First-principles data

We ran ωB97X-D3(BJ) on gaseous GeMe3F (name: fluorotrimethylgermane) and found that its Hirshfeld atomic charge of Ge is 0.48 e, its charge per CH3 ligand (Hirshfeld) is -0.07 e and its Hirshfeld atomic charge of F is -0.28 e.
We ran ωB97X-D3(BJ) on gaseous GeF4(py) (name: tetrafluoro(pyridine)germanium) and found that its Hirshfeld atomic charge of Ge is 0.63 e, its algebraically smallest Hirshfeld charge of an individual fluorine atom is -0.26 e, its most positive F net atomic charge by Hirshfeld partitioning is -0.24 e and its Hirshfeld charge on the pyridine ligand is 0.33 e.
When gaseous GeH2(NCMe)⁺ (doublet, cation of: (acetonitrile)dihydridogermanium) is calculated with ωB97X-D3(BJ), the Hirshfeld atomic charge of Ge is 0.52 e, the partial charge (Hirshfeld) per terminal H on the central Ge is 0.01 e, the Hirshfeld charge on the acetonitrile ligand is 0.46 e, the Hirshfeld spin density on Ge is 0.78, the Hirshfeld spin population per terminal H on the central Ge is 0.07 and the Hirshfeld spin population on the acetonitrile ligand is 0.07.
We ran ωB97X-D3(BJ) on gaseous GeCl2(OMe) (name: dichloro(methoxo)germanium) and found that its Hirshfeld atomic charge of Ge is 0.42 e, its algebraically smallest Hirshfeld charge of an individual chlorine atom is -0.15 e, its most positive Cl net atomic charge by Hirshfeld partitioning is -0.14 e, its charge on the MeO ligand from Hirshfeld population analysis is -0.14 e, its Hirshfeld spin density on Ge is 0.58 and its unpaired spin population on each chlorine from Hirshfeld analysis is 0.14.
When gaseous GeCl2 (name: germanium dichloride) is calculated with ωB97X-D3(BJ), the Hirshfeld atomic charge of Ge is 0.37 e and the Hirshfeld charge q(Cl) per atom is -0.19 e.
We ran ωB97X-D3(BJ) on gaseous GeH(NMe2)2⁻ (singlet, anion of: bis(dimethylamido)hydridogermanium) and found that its Hirshfeld atomic charge of Ge is -0.05 e, its Hirshfeld charge on the terminal H atom bonded to the central Ge is -0.15 e and its Hirshfeld charge on each NMe2 ligand is -0.40 e.
When gaseous GeMe3(Me-amd) (name: (N,N'-dimethylacetamidinato)trimethylgermane) is calculated with ωB97X-D3(BJ), the Hirshfeld atomic charge of Ge is 0.45 e, the min. Hirshfeld charge per Me ligand is -0.10 e, the most positive net charge on a single CH3 ligand from Hirshfeld population analysis is -0.09 e and the Hirshfeld charge on the N,N'-dimethylacetamidinato ligand is -0.15 e.
When gaseous GeF2(NH2)2⁻ (doublet, anion of: diaminodifluorogermane) is calculated with ωB97X-D3(BJ), the Hirshfeld atomic charge of Ge is 0.25 e, the Hirshfeld charge q(F) per atom is -0.38 e, the minimum Hirshfeld fragment charge q(NH₂) of one amido ligand is -0.25 e, the max. Hirshfeld charge per NH2 ligand is -0.24 e, the Hirshfeld spin density on Ge is 0.65 and the unpaired spin population on each fluorine from Hirshfeld analysis is 0.10.
We ran ωB97X-D3(BJ) on gaseous GeH3(NiPr2)⁺ (doublet, cation of: (diisopropylamino)germane) and found that its Hirshfeld atomic charge of Ge is 0.43 e, its partial charge (Hirshfeld) per terminal H on the central Ge is -0.01 e, its Hirshfeld charge on the diisopropylamido ligand is 0.62 e, its Hirshfeld spin density on Ge is 0.03, its Hirshfeld spin population per terminal H on the central Ge is 0.02 and its Hirshfeld spin population on the diisopropylamido ligand is 0.95.
When gaseous GeH(CF3) (name: hydrido(trifluoromethyl)germanium) is calculated with ωB97X-D3(BJ), the Hirshfeld atomic charge of Ge is 0.31 e, the Hirshfeld atomic charge of H is -0.08 e and the trifluoromethyl group charge (Hirshfeld) is -0.22 e.
When gaseous Ge(NH2) (name: amidogermanium) is calculated with ωB97X-D3(BJ), the Hirshfeld atomic charge of Ge is 0.10 e, the Hirshfeld partial charge on the amido ligand is -0.10 e, the Hirshfeld spin density on Ge is 0.93 and the Hirshfeld spin population of the amido group is 0.07.
We ran ωB97X-D3(BJ) on gaseous GeH2(OMe2) (name: (dimethyl ether)dihydridogermanium) and found that its Hirshfeld atomic charge of Ge is 0.03 e, its partial charge (Hirshfeld) per terminal H on the central Ge is -0.12 e and its Hirshfeld charge on the dimethyl ether ligand is 0.21 e.